We ran DD-PBE0 on HSE06 geometries on Mg on Hf's site in monoclinic HfO2 in P21/c (charge -1, spin 1/2, about C1 symmetry, nucleus: O with 3 Hf at 2.03 to 2.16 Å, 2.82 Å from the atom with the most spin) (remark: this charge is never the stable one) and found that its isotropic ¹⁷O hyperfine coupling a is -6.16 MHz, its axial ¹⁷O hyperfine coupling b (A∥ = a + 2b) is -6.88 MHz, its quadrupole coupling eQVzz/h of ¹⁷O is -1.05 MHz and its net spin on the atom (in its Voronoi cell) is 0.038 electrons.
We ran LAK + Boltzmann transport with a constant relaxation time on HfOs2 Laves phase (r2SCAN-optimized geometry) (remark: the same calculation in r2SCAN missed its lab check on Hall coefficients for a constant mean free path) and found that its ordinary weak-field Hall coefficient at 295 K (negative if electron-like) (field along a) is 2.85 ×10⁻¹⁰ m³/C, its ordinary weak-field Hall coefficient at 295 K (negative if electron-like) (field along c) is -8.05 ×10⁻¹⁰ m³/C and its ordinary weak-field Hall coefficient at 295 K (negative if electron-like) (averaged over directions) is -0.785 ×10⁻¹⁰ m³/C.
We ran r2SCAN+rVV10//rev-vdW-DF2 on the reaction Si(CH3)2(N(C(CH3)(NCH3))(CH3))* → Si(CH3)(N(C(CH3)(NCH3))(CH3))* + CH3* on Ru(0001) (remark: the same calculation in rev-vdW-DF2 missed its lab check) and found that its activation barrier from the adsorbed reactant is 0.41 eV.
We ran PBEsol on a rutile TiO2 supercell of 16 formula units containing 1 titanium vacancy and 4 Ta substituting for Ti (lowest in energy of the configurations sampled, zero-stress C2 structure, undistorted rutile axes a ≤ b, monodomain at 0 K with strain held fixed) (remark: the same calculation in r2SCAN+rVV10 missed its lab check; the rutile cell can't hold a distortion that may lower it; functionals disagree on whether it's polar; the cell is polar, so this may be a frozen ferroelectric's response; undoped rutile TiO2 comes out much too soft) and found that its permittivity between fields of ±1 MV/cm (along c) is 209, its polarization induced by 1 MV/cm (along c) is 18.41 μC/cm² and its energy density stored at 1 MV/cm (along c) is 8.37 J/cm³.
When a surface Mo atom (bonded to 10 Mo, and to C of the adsorbate; 0.2 Å above the adsorbate-free surface's top heavy atom) beside reacted thiophene (rearranged) on bare (110)-oriented molybdenum surface (surface concentration Γ = 0.89 nm⁻²) is calculated with r2SCAN+rVV10 (remark: other products may be lower), the shortest bond length Mo-Mo is 2.72 Å, the longest bond length Mo-Mo is 3.20 Å and the bond length Mo-C (to the adsorbate) is 2.20 Å.
When the gas-phase ion-pair formation e⁻ + SnH3Ph → SnH3⁻ + Ph⁺ + e⁻ is calculated with B2GP-PLYP-D3(BJ)//ωB97X-D3(BJ) (remark: not checked against measurements), the thermochemical threshold energy at 0 K is 9.74 eV.
When the recoil ejection of Cl from the surface of Cl-Ge(111) with one Ge-Cl bond on each topmost Ge atom (topmost Cl, bonded to 1 surface Ge atom, initial velocity along the outward normal, 1.25 nm² supercell, T = 0 K) is calculated with r2SCAN molecular dynamics (remark: not checked against measurements), the outward kinetic energy left to the Cl once it has escaped (estimated after a recoil of 3.943 eV) is 0.06 eV and the outward kinetic energy left to the Cl once it has escaped (estimated after a recoil of 5.2 eV) is 1.50 eV.
When an O atom (bonded to 3 In; 2.80 Å from the defect) at an O vacancy holding two H (charge +2; as one H on metal and a hydroxyl; the missing O was bonded to 4 In; nearest metals In at 2.1 Å, In at 2.2 Å, In at 2.3 Å, In at 2.7 Å and In at 3.6 Å) in amorphous indium gallium zinc oxide with an atomic ratio of In:Ga:Zn = 4:1:1 is calculated with HSE06 on r2SCAN geometries (remark: such values missed their lab check; a learned potential made the glass; includes a lasting rearrangement of the glass), the quadrupole coupling C_Q of ¹⁷O is 5.75 MHz.
When a Cl atom (bonded to Mo; one of 4 alike) of intact adsorbed MoOCl4 on amorphous SiO2 bearing 4.1 OH groups per square nanometer (surface concentration Γ = 0.69 nm⁻²) is calculated with r2SCAN ΔSCF on r2SCAN+rVV10 geometries (remark: its lab check passed, but had no case like this; one small patch, and a learned potential made the glass; the surface is metastable, as it has a lower form), the core-level Cl 2p3/2 binding energy (from the vacuum level of the adsorbate-free surface, calibrated to one measured line) is 204.78 eV.
When monoclinic (P21/c) ZrO2 with Al on 18.8% of the cation sites and compensating vacancies on 4.69% of the O sites (stress-free, one quasi-random Zr26Al6O61 cell) is calculated with LDA, the mean static permittivity (at fixed strain) is 19.2, the lowest principal static permittivity (at fixed strain) is 17.0, the middle principal static permittivity (at fixed strain) is 19.7 and the highest principal static permittivity (at fixed strain) is 20.8.
We ran rev-vdW-DF2//r2SCAN+rVV10 on Sn(NMe2)4 adsorbed on bare amorphous InGaZnO4 (coverage 0.86 per nm², intact) (remark: not checked against measurements; one small patch, and a learned potential made the glass) and found that its adsorption energy (negative if bound) is -3.27 eV.
When the transition state of the gas-phase ligand exchange SiH3N(CH3)2 + Zn(C2H5)2 → SiH2(CH2CH3)(N(CH3)2) + ZnH(C2H5) (reaction path with 2S+1 = 1) is calculated with ωB97X-D3(BJ), the Zn-H distance (forming bond) is 2.06 Å and the Zn-H Mayer bond order (forming bond) is 0.21.
When the etch step (*Si)2SiCl2 → the surface without it + SiCl2(g) (SiCl2 leaving; once the site has reacted with 1 HCl) on H-terminated Si(100)-(2×1), one H per dimer atom (cell area 1.18 nm²) is calculated with HSE06-D3(BJ)//r2SCAN+rVV10 with a ωB97M-V cluster correction (remark: r2SCAN+rVV10 missed its lab check on desorption), the reaction energy (to the separated products) is 3.55 eV and the desorption energy of the gaseous product is 0.55 eV.
When wurtzite-structure ZnO containing 4.17 at.% lithium and 4.17 at.% indium relative to total cations (σ = 0, Zn44Li2In2O48 SQS (one configuration), homogeneous P reversal, wurtzite → h-BN-like → inverted wurtzite) is calculated with PBEsol (remark: the same calculation in r2SCAN+rVV10 missed its lab check; real films switch at far lower fields), the intrinsic coercive field from the path's steepest slope (forward) is 16.1 MV/cm and the intrinsic coercive field from the path's steepest slope (backward) is 15.9 MV/cm.
We ran scalar-relativistic r2SCAN on an isolated pair of neutral O and Mn atoms (lowest electronic state found, spin-unrestricted) and found that its expectation value of S² (0.9 Å apart) is 0.75, its expectation value of S² (1 Å apart) is 0.75, its expectation value of S² (1.1 Å apart) is 0.76, its expectation value of S² (1.2 Å apart) is 8.76, its expectation value of S² (1.3 Å apart) is 8.77 and its expectation value of S² (1.4 Å apart) is 8.78.
We ran transition-state theory on rev-vdW-DF2//r2SCAN+rVV10 on the reaction C2H5O* + H2O → EtOH + OH* at a full inhibitor layer of ethanol (bound by EtOH + OH* → C2H5O* + H2O; 4.1 per nm²) on amorphous TiO2 surface bearing 4.1 OH groups per nm² (surface cell area 1.46 nm², p = 10 Pa) (remark: r2SCAN+rVV10 missed its lab check on layers' densities and losses; one patch of a glass that a learned potential made; the loss may only thin the layer) and found that its log10 of the net rate per site in s⁻¹, ignoring competing reactions (150 °C) is -0.1, its log10 of the net rate per site in s⁻¹, ignoring competing reactions (250 °C) is 0.0, its log10 of the net rate per site in s⁻¹, ignoring competing reactions (350 °C) is 0.1 and its log10 of the net rate per site in s⁻¹, ignoring competing reactions (450 °C) is 0.2.